First-principles data

1. tetragonal Sr2GaTaO6 (space group I4/m, No. 87), N at the O position (4-fold site), site fraction 1/18: r²SCAN substitution energy E_sub 5.3 eV
2. monoclinic Pt2SSe2Te (space group Pm, No. 6), N at the Se position (site 1 of 2), site fraction 1/8: PET-OMAD-S (machine-learned potential) (remark: doubtful: it includes the strain energy of another functional's geometry) substitution energy E_sub 3.3 eV
3. monoclinic CaFe2Si4O12 (space group C2, No. 5), F at the O position (site 5 of 6), site fraction 1/24: GGA-PBEsol (remark: not the ground state) substitution energy E_sub -0.5 eV
4. monoclinic MgCd4Se3Te2 (space group Cm, No. 8), Li at the Cd position (site 4 of 4), site fraction 1/12: GGA-PBEsol substitution energy E_sub -0.2 eV
5. TeS3 (space group Im-3m), Se substituting for Te, 1 in 8: GGA-PBE substitution energy E_sub 0.0 eV
6. cubic SrPt2 (space group Fd-3m, No. 227), Ta at the Sr position, site fraction 1/8: rev-vdW-DF2 (remark: doubtful: it includes the strain energy of another functional's geometry) substitution energy E_sub 3.3 eV
7. antiperovskite Ca3SnO, P at the O position, site fraction 1/7: PBE+D3(BJ) (remark: doubtful: it includes the strain energy of another functional's geometry) substitution energy E_sub 5.5 eV
8. orthorhombic PbAl2O4 (space group Ama2, No. 40), Si at the Al position, site fraction 1/12: SevenNet-0 (machine-learned potential) substitution energy E_sub 0.4 eV